Simulation summary

Crystal; Space group; System; Functional; Remark; Result
Fe2TiO5; Cmcm; -; Boltzmann equation in r²SCAN+U; -; "κ_C/(κ_P + κ_C) at T = 300 K (r2SCAN+U phonon BTE) 7.59 %; average phonon linewidth-to-frequency ratio at 300 K from the Boltzmann transport equation with r2SCAN+U 3.06 %"
Zr2Se2S; C2/m, No. 12; -; r²SCAN+rVV10; -; ΔH_f -1.69 eV/atom
Sr-Ga compound Sr3Ga8; Immm, No. 71; (114)-oriented surface; r2SCAN; -; γ_surf 0.79 J m⁻²
calcium zinc oxide (Ca4ZnO5); R-3m, No. 166; -; DD-RSH-CAM with spin-orbit coupling; -; calculated difference between the lowest direct and fundamental band gaps (E_dir − E_g) in DD-RSH-CAM 0.02 eV
Hf4ZrN4; I4/m; -; r2SCAN; -; atomic volume 13.0 A^3/atom
Ag-Cd-Ga compound Ag6CdGa; P4/mmm, No. 123; -; r2SCAN; -; atomic volume 17.4 A^3/atom
Zr-Al-Sn compound Zr5AlSn2; I4/mcm, No. 140; (001)-oriented surface; PBEsol; -; work function φ 3.73 eV
Mn-Fe-Ga compound MnFeGa2; I4/mmm, No. 139; (112)-oriented surface; r2SCAN; -; work function φ 4.57 eV
Cu-Al compound Cu13Al3; P4/mmm, No. 123; -; r2SCAN; -; "shear modulus G 50 GPa; Young's modulus 136 GPa"
yttrium nickel fluoride (YNiF5); C2/c, No. 15; -; HSE06; without scattering by spins; "κ_lat (a axis, 300 K, HSE06 BTE) 6.75 W/m·K; lattice thermal conductivity along the b axis at 300 K from the Boltzmann transport equation with HSE06 3.72 W/m·K; component of the lattice thermal conductivity tensor along c at 300 K (DFT-HSE06, BTE) 4.32 W/m·K; Tr(κ_L)/3 of the isotope-pure crystal at 300 K from the phonon Boltzmann equation with HSE06 5.07 W/m·K; maximum directional lattice thermal conductivity κ_lat at T = 300 K (BTE with HSE06 force constants) 7.15 W/m·K"
Sc-Cu-Ga compound Sc3CuGa3; C2/m, No. 12; -; r2SCAN; -; resistivity ρ at 300 K 62.5 μΩ-cm
Cu2CdGeTeSe3; Cm, No. 8; -; B3LYP; -; "calculated smallest direct band-gap energy E_g,dir 0.84 eV; density 5.38 g/cc; energy above the lowest-energy combination of other phases 10 meV per atom"
cesium barium iodide (Cs4BaI5); R-3m, No. 166; (10-17)-oriented surface; r2SCAN; -; γ_surf 0.12 J m⁻²
silver mercury oxide (Ag2HgO2); P4_32_12, No. 96; -; HSEsol; -; calculated energy band gap 1.43 eV
barium gallium silicide (Ba3Ga3Si); Imm2, No. 44; -; r2SCAN; -; "spin polarization of the current (negative for minority spin) 13 %; lowest Drude plasma frequency in any crystal direction 0.91 eV; highest Drude plasma frequency along any direction 1.89 eV; resistivity–mean free path product 53.7 10⁻¹⁶ Ω m²; ρ_0λ along the optimal transport axis 37.1 10⁻¹⁶ Ω m²; ρ_0λ along the worst transport axis 159.6 10⁻¹⁶ Ω m²"
MgCd2S3; Cmc21; -; HSE06; -; "calculated smallest direct band-gap energy E_g,dir 2.93 eV; calculated E_g^SOC 2.91 eV; density 3.90 g/cc; energy above the lowest-energy combination of other phases 5 meV per atom"
praseodymium manganese zirconium oxide (Pr2MnZrO6); P2_1/c, No. 14; -; r²SCAN+U; -; "shear modulus G 64 GPa; Young's modulus 169 GPa"
calcium bismuth oxide (Ca4Bi2O9); P-3c1, No. 165; -; r²SCAN+rVV10; -; "r2SCAN-BTE κ_l ∥ a at 300 K 6.45 W/m·K; phonon thermal conductivity along b at 300 K from r²SCAN Boltzmann transport calculations 6.45 W/m·K; c-axis lattice thermal conductivity at 300 K from the Boltzmann transport equation with r2SCAN 5.63 W/m·K; mean free path above which phonons carry half of the heat at 300 K (Boltzmann transport, r²SCAN) 68.4 nm; average lattice thermal conductivity κ_L at 300 K without isotope scattering (Boltzmann transport equation, r2SCAN) 6.22 W/m·K; four-phonon (4ph) share of scattering among the phonons responsible for heat transport at 300 K from the Peierls–Boltzmann equation in r2SCAN 3.2 %"
LiCaGaN2; P21/c; -; r²SCANh; without LO-TO splitting; ω_max(Γ) 644 1/cm
Cu-In compound Cu10In7; C2/m, No. 12; -; r²SCAN, for the best-conducting or the mean polarisation; -; lowest plasmon energy for the most conductive or the average polarisation 12.63 eV
scandium ruthenium boride (Sc3RuB7); Cmcm, No. 63; -; r2SCAN; -; ΔH_f -0.83 eV/atom
Ti4GeN3; P6_3/mmc, No. 194; -; r2SCAN; -; resistivity ρ at 300 K 32.4 μΩ-cm
lead germanide (PbGe3); P-4m2, No. 115; -; r²SCAN+rVV10; -; net magnetization 0.00 μB/atom
Cu2ZnSiSe2S2; C2, No. 5; (100)-oriented surface; r²SCAN+rVV10; -; γ_surf 0.79 J m⁻²
Tl2P2S6; Immm, No. 71; -; AMSET without the carriers' screening of phonons (r²SCAN's bands fitted to HSE06's, with spin-orbit coupling); -; "POP share of the total hole scattering rate at 600 K (pure crystal) 98 %; thermoelectric power factor (PF) anisotropy ratio, best/worst axis, with hole doping optimized for the best axis (AMSET, T = 600 K) 11.3; (S²σ)_max for hole doping along the highest-PF axis (AMSET, T = 600 K) 7.2 μW/(cm K²); AMSET electrical conductivity at 600 K for a hole concentration of 10¹⁹ cm⁻³ 1 S/cm; hole mobility at p = 10¹⁹ cm⁻³ and 600 K (AMSET) 1 cm²/(V s)"
lanthanum nitride (La6N5); P-3m1, No. 164; -; r²SCAN+rVV10; -; "density 6.62 g/cc; cohesive energy per atom 5.95 eV/atom; total DOS at the Fermi energy 0.384 per eV per atom"
Zn2GeSe4; I-42m, No. 121; -; HSE06; -; ΔH_f -0.62 eV/atom
zirconium aluminum carbide (Zr2Al4C5); R-3m, No. 166; -; r²SCAN, Reuss's bound at 300 K; -; B_R (300 K, r2SCAN) 186.8 GPa
scandium manganese tin germanide (ScMn6Sn4Ge2); P6/mmm, No. 191; -; r2SCAN; -; calculated energy band gap 0.00 eV
strontium phosphide (Sr3P4); Fdd2, No. 43; -; r²SCAN+rVV10; -; "r2SCAN-BTE κ_l ∥ a at 300 K 2.78 W/m·K; phonon thermal conductivity along b at 300 K from r²SCAN Boltzmann transport calculations 2.32 W/m·K; c-axis lattice thermal conductivity at 300 K from the Boltzmann transport equation with r2SCAN 3.00 W/m·K; mean free path above which phonons carry half of the heat at 300 K (Boltzmann transport, r²SCAN) 46.5 nm; average lattice thermal conductivity κ_L at 300 K without isotope scattering (Boltzmann transport equation, r2SCAN) 2.70 W/m·K; four-phonon (4ph) share of scattering among the phonons responsible for heat transport at 300 K from the Peierls–Boltzmann equation in r2SCAN 4.9 %"
La4GeAsTe2; R-3m, No. 166; -; r2SCAN; -; "energy width of the hyperbolic regime 0.00 eV; CIELAB chroma C*_ab 5; CIELAB L* 64; a* -5; b* value 0.0; plasma energy (minimum over polarisation directions) 1.82 eV"
potassium barium copper telluride (KBaCu2Te4); I4mm, No. 107; (101)-oriented surface; r²SCAN+rVV10; -; γ_surf 0.45 J m⁻²